Calculated properties

an O vacancy in a stack of monoclinic HfO2(010) between TiN(001) electrodes (2.0 Å from the electrode's outer plane at interface 1, at a site bonded to 3 Hf + 1 Ti, 9.4×10¹³ per cm²) was studied in LAK (remark: one site in one model; only its sign was checked against measurements), where its electron barrier shift (positive for an increase in effective work function) equals -0.07 eV.
Within HSE06, N-site O in TiN(111)/o-phase Hf0.5Zr0.5O2/TiN(111) (1.2 Å inside the electrode from interface 1, at a site bonded to 6 Ti, 6.3×10¹³ per cm²) (remark: one site in one model; the oxide holds a little charge at the Fermi level; run without spin; only its sign was checked against measurements) is found to have an electron barrier shift (positive for an increase in effective work function) of 0.01 eV.
Within HSE06, F at N's lattice site in an m-ZrO2(010) stack between TiN(001) electrodes, excess O 5.5 nm⁻² (in the electrode's outer plane at interface 1, at a site bonded to 5 Ti, 9.2×10¹³ per cm²) (remark: one site in one model; only its sign was checked against measurements) is found to have an electron barrier shift (positive for an increase in effective work function) of 0.03 eV.